First-principles data

Sr(OCN)$_2$ (Fdd2) by DFT-HSE06 → calculated minimum direct band gap 6.64 eV
HfAl7 (P4/mmm) by r2SCAN+rVV10 → formation energy from the elements -0.19 eV atom⁻¹